Computed values

[PBE0-D3(BJ)//ωB97X-D3(BJ)] protonolysis reaction Ta(CH3O)3(OH)2(g) + H2O(g) → Ta(CH3O)2(OH)3(g) + CH3OH(g) (remark: the same calculation in ωB97M-V missed its lab check on activation energies; the saddle lies below the separated products): activation enthalpy at 298 K relative to the separated reactants on the singlet surface = -15.0 kJ mol⁻¹
[rev-vdW-DF2] COOH* dissociation into CO* and OH* on the Al/Ru-terminated RuAl(110) surface (remark: this method missed its lab check; the saddle is mainly another motion than the bond's breaking): activation energy from the adsorbed reactant = 0.41 eV
[HSE06-D3(BJ)//r2SCAN+rVV10] MgF2(110) facet, ligand transfer F* + In(CH3)3 → CH3* + InF(CH3)2, which hands CH3 to a top Mg atom (originally bonded to 5 F), 1.58 nm² cell (remark: not checked against measurements): reactant adsorption energy before reaction (negative means binding) = -1.17 eV
[HSE06-D3(BJ)//r2SCAN+rVV10 with a CCSD(T) cluster correction] amorphous SiO2 carrying 2.1 O-bound trimethylsilyl groups and 2.1 OH on each square nanometer, etch step (*O)3Si(OH) + HF(g) + NH3(g) → (*O)3SiF + H2O(g) + NH3(g) (HF replacing OH, with NH3 as the proton's relay), at the Si that starts bonded to O at 1.60, O at 1.61, O at 1.62 and O at 1.65 Å, whose 1.62 Å bond breaks, 1.45 nm² cell (remark: not checked against measurements; one patch of a glass that a learned potential made; one site of one small amorphous model): reaction energy from separated reactants to separated products = -0.10 eV, adsorbed product complex energy with respect to the isolated reactants = -1.20 eV, combined desorption energy of the two volatile products = 1.11 eV
[optB88-vdW on rev-vdW-DF2 geometries] clean Ru(0001), ordered monolayer of the thiol C6H5F9S (R-SH → RS* + ½ H2, R = 1H,1H,2H,2H-perfluorohexyl) (remark: this kind of calculation missed its lab check): grafting density giving the lowest per-molecule energy (of 2.27, 2.65 and 3.17) = 2.65 molecules/nm²
[HSE] α-quartz germanium dioxide, Mg(Ge) defect, net spin 4 μB at charge +2 and 3 μB at charge +1, in a metastable form at charge +2 and +1 (remark: the same atoms are lower as another defect; such barriers missed their lab check, and real ones can be far lower): classical barrier for hole capture at charge state +1 (configuration-coordinate diagram) = 0.06 eV, Marcus barrier for hole capture in charge state +1 = 0.05 eV
[r2SCAN+rVV10//rev-vdW-DF2] reaction Al(C2H5)3* → Al(C2H5)2* + C2H5* on Al/Ni-terminated NiAl(110) precovered with 2.4 dmap per nm², 1.64 nm² cell, dmap: 1-dimethylamino-2-propoxide (remark: the same calculation in rev-vdW-DF2 missed its lab check on clean surfaces' barriers; the layer has a lower arrangement that the search missed; the saddle has no imaginary mode on a rigid slab; it binds differently on the clean surface; the clean surface's cell may differ in width): ΔETS relative to the clean surface (gas-phase reference for both) = 1.18 eV
[r²SCAN] polar orthorhombic (Pca21) ZrO2 with Nd on 6.25% of the cation sites and compensating vacancies on 1.56% of the O sites, clamped to the polar phase's (111) plane at -2% biaxial strain, in its own lowest orientation, one quasi-random Zr30Nd2O63 cell (remark: not checked against measurements): energy relative to the polar orthorhombic Pca2_1 film = -0.8 meV per formula unit